Computed values

Calculations on a sheet of CuC2NH2Br in No. 2 (1 ML) with HSE06+D3 yield a valence band maximum below the vacuum level of 5.25 eV. With N12-SX, we obtain for the CsSnSbBr6(11-20) surface in No. 149 (slab thickness = 3.7 Å) a valence band maximum below the vacuum level of 6.29 eV. With HISS, we obtain for the (010) surface of SrYAgSTe2 in Cmcm (14.3 Å film) a valence band maximum below the vacuum level of 4.10 eV. With HSE06+D3, we obtain for a sheet of TaTe4I in No. 2 (2 layers thick) a valence band maximum below the vacuum level of 5.46 eV. Calculations on the CdInSbS(11-20) surface in No. 160 (slab thickness = 11.0 Å) with PBEsol yield a valence band maximum below the vacuum level of 4.94 eV. Calculations on Cl substituting for F (site 1 of 3) in a sheet of In3SeF7 (1 in 21) with HSE06 (remark: doubtful) yield a valence band maximum below the vacuum level of 8.34 eV. With r²SCAN+rVV10, we obtain for a sheet of Nb2Mo3S7Se3 in No. 8 (1 ML) (remark: doubtful) a valence band maximum below the vacuum level of 6.11 eV. Calculations on a sheet of B7N4P3 in Cm (2 layers) with TASK (remark: doubtful) yield a valence band maximum below the vacuum level of 3.84 eV. Calculations on a sheet of LiInI4O12 with PBEsol yield a valence band maximum below the vacuum level of 6.93 eV. With LDA, we obtain for a sheet of Bi5SbS3Te6 (remark: doubtful) a valence band maximum below the vacuum level of 5.38 eV. Calculations on a sheet of W2Mo3S9Se in Cm (1 layer) with rVV10 (remark: doubtful) yield a valence band maximum below the vacuum level of 5.83 eV. With HISS+SOC, we obtain for the CaLaAgTe3(010) surface in No. 11 (slab thickness = 4.3 Å) a valence band maximum below the vacuum level of 6.07 eV. Calculations on the CuPbAsO4(001) surface in No. 2 (slab thickness = 15.0 Å) with HSE06 yield a valence band maximum below the vacuum level of 7.21 eV. Calculations on the (100) surface of K2CdSnS4 in I-42m (15.4 Å film) with LDA yield a valence band maximum below the vacuum level of 6.25 eV. Calculations on the (110) surface of YSc2InN4 in Imma (4.6 Å film) with r2SCAN yield a valence band maximum below the vacuum level of 3.71 eV. With HISS, we obtain for the Ba2Se3(010) surface in No. 2 (slab thickness = 4.9 Å) a valence band maximum below the vacuum level of 4.76 eV.